Computed values

Crystal	Symmetry	Method	Remark	Density [g/cm³]	Mean distance to the nearest neighbour [Å]	Lattice constant a [Å]	Lattice constant c [Å]	Mean distance from Ru to its 6 nearest neighbours [Å]	Mean distance from V to its 6 nearest neighbours [Å]
V3RuTe6	R-3	PBEsol	not the ground state	7.543	2.682	6.645	17.61	2.678	2.701